| compound | symmetry | case | method | magnetic-ion contribution to the states at the poorer edge of the DMFT gap (0 if there is no gap or a wide band sets it) [%] |
|---|---|---|---|---|
| Cl<sub>3</sub>CuNa | Pnma | double counting: following, kelvin: 600 | PBEsol+DMFT at 600 K | 0.0 |